DFT results

DFT-PBEsol run on CaLa2Te3 (P-3m1), neutral La interstitial, 24-atom cell finished: density of states within about 0.4 eV of the Fermi level = 0.593 states/eV per atom
DFT-r2SCAN run on ScTe2 (C2/m, #12) finished: density of states within about 0.4 eV of the Fermi level = 0.335 states/eV per atom
HSE12s run on FeTa2B2 (P4/mbm, #127), neutral Ta-on-Fe antisite defect, periodic cell with 30 atoms finished: density of states within about 0.4 eV of the Fermi level = 0.196 states/eV per atom, spin polarisation near the Fermi level = -7.01 %, net spin moment of the cell = 12.79 μB, largest spin moment on one atom = 3.136 μB
MVS run on RhPd7 (Fm-3m) finished: density of states within about 0.4 eV of the Fermi level = 1.735 states/eV per atom
DFT-PBEsol run on Fe6B2Si (Immm, #71) finished: density of states within about 0.4 eV of the Fermi level = 1.014 states/eV per atom, spin polarisation near the Fermi level = -12.85 %, largest spin moment on one atom = 1.652 μB
HISS run on MoNb2Ta2Se10 (R3m, #160), neutral Se vacancy (site 2 of 10), periodic cell with 45 atoms finished: density of states within about 0.4 eV of the Fermi level = 0.412 states/eV per atom
TM run on GaAlIn4Zr6 (I4/mmm, #139) finished: density of states within about 0.4 eV of the Fermi level = 0.683 states/eV per atom
r2SCAN+rVV10 run on ZnRuMn2N (P4/mmm, #123) finished: density of states within about 0.4 eV of the Fermi level = 0.548 states/eV per atom, largest spin moment on one atom = 3.174 μB